Computed values

BiSb$_3$Se$_3$Te$_3$ (R3m, no. 160) / PBE+D3(BJ) (remark: doubtful: the gap is so narrow that the bands may be inverted) / mean electron mass: 0.17 m_e
monoclinic InGaAl₂N₄ (Pm), ε_biax = +1.2% in the (010) plane / PBEsol / mean electron mass: 0.19 m_e